We ran DFT (PBE) on Sb substituting for Si (next to 6 Co, 1 Ir and 6 Si) in Co3IrSi4 [R3] (1 in 16) and found that its ΔE_sub is 2.35 eV.

We ran DFT (PBEsol) on antimony at the silicon position in tetragonal YFe2Si2 (yttrium iron silicide) [I4/mmm] (1 of 10 replaced) and found that its ΔE_sub is 1.29 eV.

When I substituting for Te (site 4 of 4) in SnGe4SeTe4 [Cm] (1 in 12) is calculated with r²SCAN+rVV10, the ΔE_sub is 0.52 eV.

When N substituting for O in Ba2ZrTiO6 [Fm-3m] (1 in 24) is calculated with r2SCAN meta-GGA, the ΔE_sub is 5.67 eV.

When niobium at the zirconium position in tetragonal Zr-Mo compound ZrMo2 [I41/amd] (1-in-8 doping, with -0.8% equibiaxial strain parallel to (001)) is calculated with rev-vdW-DF2 (remark: doubtful: it includes the strain energy of another functional's geometry), the ΔE_sub is 0.64 eV.

We ran DFT (PBE) on indium at the tin position in ζ′-Au5Sn (1 of 4 replaced) (remark: doubtful: it includes the strain energy of another functional's geometry) and found that its ΔE_sub is -0.15 eV.

When germanium at the gallium position (6-fold site) in tetragonal Ga3Te4 (gallium telluride) [I41/amd] (1 of 12 replaced) is calculated with DFT-LDA (remark: doubtful: it includes the strain energy of another functional's geometry), the ΔE_sub is 0.33 eV.

We ran DFT (PBE) on Bi substituting for Te in MgTe [Cmc21] (under +1.5% of biaxial strain in the (10-10) plane, 1 in 16) and found that its ΔE_sub is 2.60 eV.

When bismuth at the tellurium position (next to 3 Pt) in trigonal HfPtSe2Te2 [P3m1] (1 of 8 replaced) is calculated with rVV10, the ΔE_sub is 0.47 eV.

When arsenic at the selenium position (next to 3 Mo) in hexagonal TaMoSe4 (tantalum molybdenum selenide) [P-6m2] (1 of 16 replaced) is calculated with PBE+D3(BJ), the ΔE_sub is 1.41 eV.

When copper at the cobalt position in trigonal cobalt(II) selenide [P-3m1] (1 of 18 replaced) is calculated with DFT (PBEsol), the ΔE_sub is 0.11 eV.

We ran MACE-MPA-0 (machine-learned potential) on scandium at the hafnium position in trigonal HfTi2C3 (hafnium titanium carbide) [P-3m1] (1 of 4 replaced) and found that its ΔE_sub is 1.03 eV.